Simulation summary

| Compound | Symmetry | Case | Theory | Remark | Result |
|---|---|---|---|---|---|
| ZnInGaO4 | R3m | B on Zn's site | DD-RSH-CAM | - | nearest-neighbor B-O distance (charge state +1) 1.54 Å; off-centre displacement of the B atom at charge +1 0.05 Å |
| rutile GeO₂ | - | B_O center | DFT (r2SCAN) | - | nearest-neighbor B-O distance (charge state +2) 1.45 Å; off-centre displacement of the B atom at charge +2 1.96 Å; nearest-neighbor B-O distance (charge state +1) 1.46 Å; off-centre displacement of the B atom at charge +1 2.00 Å |
| HfZrO4 | Cmmm | B on O's site, on the 4j site with 2 Hf + 1 Zr neighbours at a mean 2.10 Å | hybrid DFT (HSE06) | - | nearest-neighbor B-O distance (charge state +5) 1.38 Å; off-centre displacement of the B atom at charge +5 2.36 Å; nearest-neighbor B-O distance (charge state +3) 1.51 Å; off-centre displacement of the B atom at charge +3 1.91 Å; nearest-neighbor B-Zr distance (charge state -3) 2.15 Å; off-centre displacement of the B atom at charge -3 0.74 Å |
| baddeleyite-type HfO₂ | - | B_O center, 4e Wyckoff site with mixed coordination by hafnium (3) and oxygen (1), ⟨d⟩ = 2.19 Å over all neighbours | hybrid DFT (HSE06) | - | nearest-neighbor B-O distance (charge state 0) 1.49 Å; off-centre displacement of the B atom at charge 0 1.18 Å; nearest-neighbor B-O distance (charge state -1) 1.57 Å; off-centre displacement of the B atom at charge -1 1.17 Å; nearest-neighbor B-Hf distance (charge state -3) 2.15 Å; off-centre displacement of the B atom at charge -3 0.95 Å |
| ZrO2 | Pca21 | interstitial B | hybrid DFT (HSE06) | - | nearest-neighbor B-O distance (charge state +3) 1.36 Å; nearest-neighbor B-O distance (charge state -1) 1.48 Å |
| Al₂MgO₄ spinel | - | B_O center | DD-RSH-CAM | this charge state isn't settled | nearest-neighbor B-O distance (charge state +5) 1.36 Å; off-centre displacement of the B atom at charge +5 2.77 Å; nearest-neighbor B-O distance (charge state +3) 1.39 Å; off-centre displacement of the B atom at charge +3 1.52 Å; nearest-neighbor B-O distance (charge state +2) 1.52 Å; off-centre displacement of the B atom at charge +2 1.39 Å |
| wurtzite ZnO | P6₃mc | B_O center | DD-RSH-CAM | this charge state isn't settled | nearest-neighbor B-O distance (charge state +3) 1.37 Å; off-centre displacement of the B atom at charge +3 2.59 Å |
| Dy2O3 | Ia-3 | B on O's site | DD-RSH-CAM | - | nearest-neighbor B-O distance (charge state +2) 1.39 Å; off-centre displacement of the B atom at charge +2 2.33 Å; nearest-neighbor B-O distance (charge state +1) 1.40 Å; off-centre displacement of the B atom at charge +1 2.38 Å; nearest-neighbor B-O distance (charge state 0) 1.48 Å; off-centre displacement of the B atom at charge 0 1.67 Å |
| C-type Y₂O₃ | - | B_Y center, site 8a, first coordination shell 6 × O, average site–O distance 2.28 Å | hybrid DFT (HSE06) | this charge state isn't settled | nearest-neighbor B-O distance (charge state +4) 1.40 Å; off-centre displacement of the B atom at charge +4 1.18 Å; nearest-neighbor B-O distance (charge state +3) 1.38 Å; off-centre displacement of the B atom at charge +3 1.26 Å; nearest-neighbor B-O distance (charge state +1) 1.39 Å; off-centre displacement of the B atom at charge +1 1.24 Å |
| YAG (Al₅Y₃O₁₂) | - | B_O center | DFT (r2SCAN) | this charge state isn't settled | nearest-neighbor B-O distance (charge state 0) 1.65 Å; off-centre displacement of the B atom at charge 0 0.67 Å; nearest-neighbor B-Al distance (charge state -2) 1.93 Å; off-centre displacement of the B atom at charge -2 0.16 Å |
| bixbyite In₂O₃ | - | Bᵢ center | DFT (r2SCAN) | - | nearest-neighbor B-O distance (charge state +3) 1.49 Å |
| rutile TiO₂ | - | B_O center | DD-RSH-CAM | this charge state isn't settled | nearest-neighbor B-O distance (charge state +5) 1.47 Å; off-centre displacement of the B atom at charge +5 1.79 Å; nearest-neighbor B-O distance (charge state +4) 1.46 Å; off-centre displacement of the B atom at charge +4 1.80 Å |
| Si₂ON₂ | Cmc2₁ | Bᵢ center | DD-RSH-CAM | - | nearest-neighbor B-O distance (charge state -3) 1.44 Å |
| α-Ga₂O₃ | R3̄c | B_Ga center | DFT (r2SCAN) | this charge state isn't settled | nearest-neighbor B-O distance (charge state 0) 1.41 Å; off-centre displacement of the B atom at charge 0 0.80 Å |
| WO₃ | P2₁/c | Bᵢ center | DFT (r2SCAN) | this charge state isn't settled | nearest-neighbor B-O distance (charge state +2) 1.36 Å |
| trigonal YOF | - | B_F center | DD-RSH-CAM | - | nearest-neighbor B-O distance (charge state 0) 1.47 Å; off-centre displacement of the B atom at charge 0 1.02 Å; nearest-neighbor B-Y distance (charge state -2) 2.35 Å; off-centre displacement of the B atom at charge -2 0.01 Å; nearest-neighbor B-Y distance (charge state -3) 2.25 Å; off-centre displacement of the B atom at charge -3 0.03 Å |